DFT results

Task: estimate the r2SCAN+rVV10 with independent particles and G0W0's gap, at long wavelengths result for Nb₃TeI₇ (space group P3m1, no. 156) (gap: G0W0, wavelength: 1064, thickness: 500).
Answer: independent-particle refractive index in the long-wavelength limit 3.00 and IPA birefringence Δn(0) in the static limit 0.219

Q: What does r2SCAN+rVV10 give for beta-CsBiS₂?
A: The average volume per atom is 33 Å3/atom.

Q: What does DFT (r2SCAN) give for BeGeO₃ (space group Cc, no. 9)?
A: The magnetization M is 0.0 Bohr magnetons per atom.

Task: estimate the r2SCAN+rVV10 result for BaSn₃ (space group P6₃/mmc, no. 194).
Answer: flat-surface solar absorptance 39 %, plasmonic FOM (−Re ε/Im ε) at 555 nm 0.00, R(555 nm) 62 %, luminous transmittance in daylight (10 nm film) 22 % and reflectance difference between polarizations at 555 nm 27 points